First-principles data

compound	space group	system	theory	result
TeAsCl	P63mc	-	LDA	mean electron mass 0.19 electron masses
MnHfF6	Fm-3m	-	PBEsol+DMFT	largest lasting moment of a d shell in the paramagnet 4.918 μB; largest instantaneous moment of a d shell 4.926 μB
Nb2Co	I4/mcm	under biaxial strain of +3% in the (110) plane	vdW-DF3-opt2	volume 16 Å³ per atom
TiCu3	Pm-3m	-	HSE06	calculated band gap 0.0 eV